{"compound": "HF/fluorinated α-Al₂O₃(0001), θ(HF) = 5.8 nm⁻², bridging F before adsorption 15.3 nm⁻²", "system": "cell area 1.37 nm²", "method": "r2SCAN+rVV10", "remark": "a rebuilt layer, which a real surface needn't reach", "mean length of the H-O bonds formed by added H with O coordination number 1 [Å]": 0.992}